* substitutional carbon (C_O) with additional hydrogen near the a-SiO<sub>2</sub>/a-InGaZnO<sub>4</sub> heterointerface, 6.7 Å from interface 2 on the amorphous InGaZnO<sub>4</sub> side: HSE06 (remark: one site in one model; includes a wider rearrangement of the stack; an unsure charge correction; its depth differs with its charge; the passivant doesn't stay bonded at the defect; a nearby site is lower; a lower state of another sort isn't counted; not checked against measurements) binding energy (positive if bound) relative to interstitial H 6.0 Å into the amorphous InGaZnO4 (Fermi level at the VBM of amorphous InGaZnO4) -0.23 eV, binding energy (positive if bound) relative to interstitial H 6.0 Å into the amorphous InGaZnO4 (Fermi level at mid-gap of amorphous InGaZnO4) -0.23 eV, binding energy (positive if bound) relative to interstitial H 6.0 Å into the amorphous InGaZnO4 (Fermi level at the CBM of amorphous InGaZnO4) -0.23 eV